We ran HSE on the (100) surface of tetragonal PbTiO3 [P4mm] (ending in PbO over TiO2, from the bulk band edges) and found that its CBM depth below vacuum is 1.90 eV. We ran HSE on the (110) facet of In7AlSb8 (indium aluminum antimonide) [F-43m, No. 216] (top layer In3AlSb4, then In4Sb4, from the bulk band edges) and found that its CBM depth below vacuum is 4.30 eV. When the (001) facet of BaTeSe3 [Pnma, No. 62] (top layer Se, then Ba, from the bulk band edges) is calculated with HSE, the CBM depth below vacuum is 3.16 eV. We ran HSE on the (100) facet of Nd-Au-Bi compound Nd3Au3Bi4 [I-43d, No. 220] (top layer NdAu, then 2 Bi, from the bulk band edges) (remark: 4f levels left out) and found that its CBM depth below vacuum is 3.49 eV. We ran HSE on the (0001) facet of ilmenite-type CoMnO3 (top layer Co, then 3 O, from the bulk band edges) and found that its CBM depth below vacuum is 3.35 eV. We ran r²SCAN on the (011) surface of GaAl3N4 [Pm] (ending in Al2N2 over GaAlN2, from the bulk band edges) and found that its CBM depth below vacuum is 2.01 eV. When the (001) surface of CdZnGe2As4 [I-4] (ending in half a plane of As over ZnGe, from the bulk band edges) is calculated with r²SCAN, the CBM depth below vacuum is 4.83 eV. We ran HSE on the (100) facet of antiferroelectric potassium cyanide (top layer KCN, then KCN, from the bulk band edges) and found that its CBM depth below vacuum is 0.24 eV. We ran r²SCAN on the (010) facet of Ca3MgO4 (calcium magnesium oxide) [Pmmm, No. 47] (top layer CaMgO2, then Ca2O2, from the bulk band edges) and found that its CBM depth below vacuum is 0.47 eV. We ran HSE on the (11-1) facet of lanthanum(III) tungstate [C2/c, No. 15] (top layer a half layer of O, then O, O, WO, a half layer of O and La, from the bulk band edges) and found that its CBM depth below vacuum is 4.21 eV. When the (010) facet of Ba4Ti3O10 (barium titanium oxide) [Fmm2, No. 42] (top layer BaO, then TiO2, from the bulk band edges) is calculated with r²SCAN, the CBM depth below vacuum is 0.53 eV. We ran HSE on the (101) facet of BaBiO(BO3) [Pnma, No. 62] (top layer 2 O, then O, from the bulk band edges) and found that its CBM depth below vacuum is 1.59 eV. Experiment gives WO3 (P21/c) an electron affinity of 6.4 eV. We ran HSE on the (001) surface of WO3 [P-421m] (ending in half a plane of O over W, from the bulk band edges) and found that its CBM depth below vacuum is 6.20 eV. When the (101) facet of BaLaCuS3 (barium lanthanum copper sulfide) [Pnma, No. 62] (top layer Ba, then S, S and S, from the bulk band edges) is calculated with r²SCAN, the CBM depth below vacuum is 1.67 eV. When the (010) surface of KCuZrSe3 [Cmcm] (ending in half a plane of K over 2 Se, from the bulk band edges) is calculated with HSE, the CBM depth below vacuum is 1.43 eV. We ran HSE on the (101) facet of AgAlTeSe [I2_12_12_1, No. 24] (top layer Ag, then Se, from the bulk band edges) and found that its CBM depth below vacuum is 3.87 eV.